Calculated properties

[r2SCAN+D3(BJ)] TiSn2S3Se3 [P3m1], Bi substituting for Sn (next to 3 S and 3 Se), 12.5% Bi: density of states within about 0.4 eV of the Fermi level = 0.139 states/eV per atom
[PBE] Sr2CuO4 [I4/mmm], N substituting for O (next to 1 Cu), 1 in 20: density of states within about 0.4 eV of the Fermi level = 0.456 states/eV per atom
[optB88-vdW] alpha-Ta2C [P-3m1], neutral C vacancy, 27-atom cell: density of states within about 0.4 eV of the Fermi level = 0.406 states/eV per atom
[WC] orthorhombic B2Os [Pmmn, no. 59]: density of states within about 0.4 eV of the Fermi level = 0.223 states/eV per atom
[PBE] Al2B6Ru [R-3m, no. 166], B_Al^0 center, 36 atoms/cell: density of states within about 0.4 eV of the Fermi level = 0.217 states/eV per atom
[PBEsol] CHf2Sn MAX phase, N_C center, 25% N doping: density of states within about 0.4 eV of the Fermi level = 0.357 states/eV per atom
[LAK] C5MoSi4 [P3m1, no. 156], V_Mo^0 center, 40 atoms/cell (remark: doubtful: the average over energy may be far from the value at the Fermi level itself, and can even change the other way): density of states within about 0.4 eV of the Fermi level = 0.156 states/eV per atom
[LDA (VWN)] A15 BiNb3: density of states within about 0.4 eV of the Fermi level = 0.716 states/eV per atom
[optB88-vdW] Se4SnTi [P2/m, no. 10], P_Se center (next to 1 Sn and 2 Ti), 1 in every 16 substituted: density of states within about 0.4 eV of the Fermi level = 0.333 states/eV per atom
[r2SCAN+rVV10+SOC] AuCuSn6Zr10 [P-31m, no. 162]: density of states within about 0.4 eV of the Fermi level = 0.710 states/eV per atom, energy of mixing from Zr5CuSn3 and Zr5AuSn3 in the P63/mcm structure = -1.209 meV/atom
[LDA] Ge3SiSn2 [P3m1, no. 156], Ge_i^0 center, 24 atoms/cell: density of states within about 0.4 eV of the Fermi level = 0.190 states/eV per atom
[r2SCAN] YFeNi3Pt [P-6m2]: density of states within about 0.4 eV of the Fermi level = 0.794 states/eV per atom, spin polarisation near the Fermi level = -54.82 %, largest spin moment on one atom = 3.018 μB